Simulation summary

Formula  Symmetry  Case  Theory  Calculated bandgap energy [eV]
RuIn3  -  (100) film, about 7 Å thick, with Ga for the outermost In  BEEF-vdW  0.0
ScCuOS  R-3m  (11-20) surface, 3.6 Å film  PBEsol  1.3